- BaGaAlTe4, (100) thin film, approximately 8 Å thick, indexed in the ordered unit cell, with Se on the outermost Te sites: HSEsol CBM depth below vacuum 3.22 eV
- RbMgBi [P4/nmm], (100) facet, slab thickness = 9.9 Å: HISS CBM depth below vacuum 2.52 eV